DFT results

1. zinc-blende Ge₀.₅Si₀.₅, Er dopant on a Ge site, at chemical potentials of 0 eV (Er) and 0 eV (Ge) with respect to the elemental reference phases: r2SCAN with HSE06 band edges (remark: the guest's 4f shell is frozen; not checked against measurements) formation energy with Fermi level at valence band top (charge -1) 2.75 eV, formation energy with Fermi level in mid gap 2.20 eV
2. CuAu-ordered Ga₀.₅Al₀.₅As, C dopant on an As site, atomically ordered alloy, growth limit most favourable to defect formation, carbon and arsenic chemical potentials of 0 and -0.86 eV, respectively, measured from the elements: r2SCAN with HSE06 band edges + a hydrogenic model with r2SCAN's band mass (remark: not checked against measurements) formation energy with Fermi level at valence band top (charge 0) 2.14 eV
3. 2H-tungsten disulphide, F interstitial, growth conditions chosen to minimise the dopant's formation energy, F chemical potential -2.94 eV referenced to the element: r2SCAN+rVV10 with HSE06 band edges (remark: a lower state may be missing; not checked against measurements) formation energy with Fermi level at valence band top (charge +1) 2.72 eV, formation energy with Fermi level at valence band top (charge -1) 2.69 eV, formation energy with Fermi level in mid gap 1.90 eV
4. cubic calcium difluoride, Na interstitial, growth conditions chosen to minimise the dopant's formation energy, Na chemical potential 0 eV referenced to the element: r2SCAN with HSE06 band edges (remark: a lower state may be missing; not checked against measurements) formation energy with Fermi level at valence band top (charge +1) -5.71 eV, formation energy with Fermi level at valence band top (charge -1) 12.26 eV, formation energy with Fermi level in mid gap -0.99 eV
5. HfO₂ (hafnium dioxide) in #29, Nb dopant on a Hf site, under the most favourable growth conditions for the dopant, Δμ_Nb = -0.73 eV and Δμ_Hf = -3.7 eV relative to the elemental phases: r2SCAN with HSE06 band edges (remark: an unsure finite-size correction; not checked against measurements) formation energy with Fermi level at valence band top (charge -5) 26.59 eV
6. rutile SnO2 in P42/mnm, Rh on Sn's site, in the growth that favours it most, with chemical potentials relative to the elements of -0.32 eV for Rh and -3.05 eV for Sn: r2SCAN with HSE06 band edges (remark: not checked against measurements) formation energy with Fermi level at valence band top (charge +1) -0.75 eV, formation energy with Fermi level at valence band top (charge 0) 0.68 eV, formation energy with Fermi level at valence band top (charge -1) 3.23 eV, formation energy with Fermi level in mid gap 0.68 eV
7. anatase titania, N interstitial, growth conditions chosen to minimise the dopant's formation energy, N chemical potential -1.03 eV referenced to the element: r2SCAN with HSE06 band edges (remark: a lower state may be missing; not checked against measurements) formation energy with Fermi level at valence band top (charge +4) -2.66 eV, formation energy with Fermi level at valence band top (charge +3) -1.63 eV, formation energy with Fermi level at valence band top (charge +2) 0.54 eV, formation energy with Fermi level at valence band top (charge 0) 5.10 eV, formation energy with Fermi level at valence band top (charge -1) 7.11 eV, formation energy with Fermi level at valence band top (charge -3) 14.88 eV
8. Si₂CN₄ (silicon carbodiimide nitride) in #41, Li interstitial, μ_Li = -1.95 eV referenced to elemental Li: r2SCAN with HSE06 band edges (remark: a lower state may be missing; the host itself is unstable; the chemical potentials are unsure; not checked against measurements) formation energy with Fermi level at valence band top (charge +1) -1.87 eV, formation energy with Fermi level in mid gap 1.01 eV
9. cuprite dicopper oxide, Cr dopant on a Cu site, under the most favourable growth conditions for the dopant, Δμ_Cr = -3.96 eV and Δμ_Cu = 0 eV relative to the elemental phases: r2SCAN with HSE06 band edges (remark: the defect may not keep this charge in a larger cell; not checked against measurements) formation energy with Fermi level at valence band top (charge -1) 6.12 eV
10. wurtzite indium(III) nitride in #186, O dopant on a N site, at chemical potentials of -3.1 eV (O) and -0.2 eV (N) with respect to the elemental reference phases: r2SCAN with HSE06 band edges + a hydrogenic model with r2SCAN's band mass (remark: an unsure finite-size correction; not checked against measurements) formation energy with Fermi level at valence band top (charge 0) -0.67 eV
11. alpha-GeTe in R3m, Cd on Ge's site, in the growth that favours it most, with chemical potentials relative to the elements of -0.95 eV for Cd and 0 eV for Ge: r2SCAN+rVV10 with HSE06 band edges (remark: not checked against measurements) formation energy with Fermi level at valence band top (charge 0) 0.35 eV, formation energy with Fermi level in mid gap 0.35 eV
12. cubic SrTiO3 in Pm-3m, Cu on Sr's site, in the growth that favours it most, with chemical potentials relative to the elements of -0.47 eV for Cu and -6.15 eV for Sr: r2SCAN with HSE06 band edges (remark: not checked against measurements) formation energy with Fermi level at valence band top (charge +1) -0.15 eV, formation energy with Fermi level at valence band top (charge 0) 1.20 eV, formation energy with Fermi level at valence band top (charge -1) 3.50 eV, formation energy with Fermi level in mid gap 1.20 eV
13. wurtzite cadmium(II) selenide in #186, Hf dopant on a Cd site, under the most favourable growth conditions for the dopant, Δμ_Hf = -1.73 eV and Δμ_Cd = 0 eV relative to the elemental phases: r2SCAN+rVV10 with HSE06 band edges (remark: not checked against measurements) formation energy with Fermi level at valence band top (charge +2) -1.23 eV, formation energy with Fermi level in mid gap 0.36 eV
14. ordered In₀.₁₂₅Al₀.₈₇₅N in #8, Ni dopant on an In site, ordered alloy, Ni and In chemical potentials of -0.6 and 0 eV, respectively, referenced to the pure elements: r2SCAN with HSE06 band edges (remark: not checked against measurements) formation energy with Fermi level at valence band top (charge +2) 0.96 eV, formation energy with Fermi level at valence band top (charge +1) 1.07 eV, formation energy with Fermi level at valence band top (charge 0) 1.76 eV, formation energy with Fermi level at valence band top (charge -1) 4.47 eV, formation energy with Fermi level at valence band top (charge -2) 9.07 eV, formation energy with Fermi level in mid gap 1.76 eV
15. ordered PbZr₀.₅Ti₀.₅O₃ in #160, As interstitial, chemical potentials referenced to the elemental phases: HSE06 (remark: a lower state may be missing; an unsure finite-size correction; not checked against measurements) formation energy with Fermi level at valence band top (charge +5) -6.37 eV
16. ordered Hf₀.₅Zr₀.₅O₂ in #65, Co dopant on a Zr site, chemical potentials referenced to the elemental phases: HSE06 (remark: not converged with the cell's size; a hybrid suits this metal reservoir poorly; not checked against measurements) formation energy with Fermi level at valence band top (charge +3) 7.90 eV